{"formula": "shorted metal-ferroelectric-metal structure of Pca2_1 Hf0.5Zr0.5O2(001) with W(110) as top and bottom electrodes", "case": "8 cation layers thick, ordered alloy, bcc W strained to match the film, abrupt interfaces, single domain, polarization relative to cubic fluorite, 1/6 extra O per outermost cation at the top interface, P pointing toward that interface", "xc": "HSE06 band edges on the r2SCAN+rVV10 line-up", "remark": "this method missed its lab check", "n-type Schottky barrier with polarisation pointing away from the interface [eV]": 2.04, "n-type Schottky barrier with polarisation pointing towards the interface [eV]": 2.30, "Φ_p (P pointing away from the interface) [eV]": 3.73, "hole barrier height for polarization directed toward the interface [eV]": 3.47}
{"formula": "shorted metal-ferroelectric-metal structure of Pca2_1 Hf0.5Zr0.5O2(111) with Ru(0001) as top and bottom electrodes", "case": "6 cation planes thick, ordered alloy, hcp Ru strained to fit the film, abrupt single-domain model, polarization counted from cubic fluorite, with Nb in place of all the outermost cations and 1/2 O added for each outermost cation at its top interface, polarized away from the top interface", "xc": "PBEsol with a finer k-mesh on r2SCAN+rVV10 geometries", "remark": "the same calculation in HSE06 missed its lab check", "n-type Schottky barrier with polarisation pointing away from the interface [eV]": 1.23, "n-type Schottky barrier with polarisation pointing towards the interface [eV]": 1.75, "Φ_p (P pointing away from the interface) [eV]": 2.77, "hole barrier height for polarization directed toward the interface [eV]": 2.25}
{"formula": "a shorted capacitor of tetragonal (P4mm) PbTiO3 (001) between SrO-ended SrRuO3(001) electrodes", "case": "9 cation planes thick, ending in TiO2, cubic perovskite SrRuO3 strained to fit the film, abrupt single-domain model, polarity named as it started", "xc": "HSE06 band edges on the r2SCAN+rVV10 line-up", "remark": "this method missed its lab check; the film is so thin that its interfaces distort its middle; the film lost most of its polarization as it relaxed; sensitive to spin", "n-type Schottky barrier with polarisation pointing away from the interface [eV]": 1.24, "n-type Schottky barrier with polarisation pointing towards the interface [eV]": 1.21, "Φ_p (P pointing away from the interface) [eV]": 1.48, "hole barrier height for polarization directed toward the interface [eV]": 1.51}
{"formula": "a shorted capacitor of tetragonal (P4mm) PbTiO3 (001) between Pt(001) electrodes", "case": "21 cation planes thick, ending in PbO, fcc Pt strained to fit the film, abrupt single-domain model", "xc": "PBEsol with a finer k-mesh on r2SCAN+rVV10 geometries", "remark": "the same calculation in HSE06 missed its lab check", "n-type Schottky barrier with polarisation pointing away from the interface [eV]": 1.09, "n-type Schottky barrier with polarisation pointing towards the interface [eV]": 0.77, "Φ_p (P pointing away from the interface) [eV]": 0.60, "hole barrier height for polarization directed toward the interface [eV]": 0.92}
{"formula": "a shorted capacitor of tetragonal (P4mm) BaTiO3 (001) between SrO-ended SrRuO3(001) electrodes", "case": "17 cation planes thick, ending in TiO2, cubic perovskite SrRuO3 strained to fit the film, abrupt single-domain model, with Al in place of all the outermost cations at its top interface, polarized toward the top interface, reached by spontaneous reversal from the opposite polarity", "xc": "PBEsol on r2SCAN+rVV10 geometries", "remark": "the same calculation in HSE06 missed its lab check; sensitive to spin", "n-type Schottky barrier with polarisation pointing away from the interface [eV]": 1.03, "n-type Schottky barrier with polarisation pointing towards the interface [eV]": 0.98, "Φ_p (P pointing away from the interface) [eV]": 0.79, "hole barrier height for polarization directed toward the interface [eV]": 0.85}
{"formula": "shorted metal-ferroelectric-metal structure of Pca2_1 Hf0.5Zr0.5O2(001) with Mo(110) as top and bottom electrodes", "case": "8 cation planes thick, ordered alloy, bcc Mo strained to fit the film, abrupt single-domain model, polarization counted from cubic fluorite, with 1 O removed for each outermost cation at its top interface, polarized away from the top interface", "xc": "r2SCAN+rVV10", "remark": "the same calculation in HSE06 missed its lab check", "n-type Schottky barrier with polarisation pointing away from the interface [eV]": 1.38, "n-type Schottky barrier with polarisation pointing towards the interface [eV]": 1.55, "Φ_p (P pointing away from the interface) [eV]": 3.23, "hole barrier height for polarization directed toward the interface [eV]": 3.06}